SrEu2Ti2O7 [I4/mmm] was studied in HSE06 hybrid DFT, where its calculated minimum direct energy gap equals 0.73 eV. Ca$_{4}$F$_{2}$O$_{7}$Si$_{2}$ [P2$_{1}$/c] was studied in r2SCAN meta-GGA, where its calculated minimum direct energy gap equals 5.47 eV. HgS$_{4}$Y$_{2}$ [Fd$\bar{3}$m] was studied in r2SCAN+rVV10, where its calculated minimum direct energy gap equals 0.69 eV and its calculated band gap including spin-orbit coupling equals 0.67 eV. AgGaI$_{4}$O$_{12}$ [P$\bar{1}$] was studied in HSE06 hybrid DFT, where its calculated minimum direct energy gap equals 4.27 eV, its calculated band gap including spin-orbit coupling equals 4.15 eV and its calculated minimum direct band gap with spin-orbit coupling equals 4.15 eV. Within HSE06 hybrid DFT, Br$_{6}$NiV [P$\bar{3}$1m] is found to have a calculated minimum direct energy gap of 1.65 eV. Within HSE06 hybrid DFT, FrRb$_{2}$TaTe$_{4}$ [I$\bar{4}$2m] is found to have a calculated minimum direct energy gap of 2.02 eV, a calculated band gap including spin-orbit coupling of 1.89 eV and a calculated minimum direct band gap with spin-orbit coupling of 1.89 eV. Li$_{4}$O$_{6}$SbTl [C2/m] was studied in HSE06 hybrid DFT, where its calculated minimum direct energy gap equals 3.15 eV, its calculated band gap including spin-orbit coupling equals 2.80 eV and its calculated minimum direct band gap with spin-orbit coupling equals 3.14 eV. Within HSE06 hybrid DFT, Cm$_{2}$CF$_{2}$ [P$\bar{3}$m1] is found to have a calculated minimum direct energy gap of 1.75 eV and a calculated band gap including spin-orbit coupling of 1.57 eV. K$_{3}$NaNp$_{2}$S$_{6}$ [C2/m] was studied in HSE06 hybrid DFT, where its calculated minimum direct energy gap equals 2.60 eV. PbS [Cmcm] was studied in GW (G0W0 from r2SCAN), where its calculated minimum direct energy gap equals 1.83 eV, its QP weight at the VBM equals 0.77, its quasi-particle pole strength at the conduction band bottom equals 0.80, its calculated band gap including spin-orbit coupling equals 1.41 eV and its calculated minimum direct band gap with spin-orbit coupling equals 1.41 eV. In experiments on PbS (Fm-3m), the band gap is 0.4 eV (bulk). In experiments on PbS (rocksalt, Fm-3m), the smallest direct gap is 0.41 eV (300 K, direct). Li$_{4}$P$_{2}$O$_{8}$·4H$_{2}$O [P2$_{1}$/c] was studied in HSE06 hybrid DFT, where its calculated minimum direct energy gap equals 6.44 eV and its calculated band gap including spin-orbit coupling equals 6.33 eV. Within HSE06 hybrid DFT, Cs2LaLuS4 [P-3m1] is found to have a calculated minimum direct energy gap of 3.49 eV and a calculated band gap including spin-orbit coupling of 3.05 eV.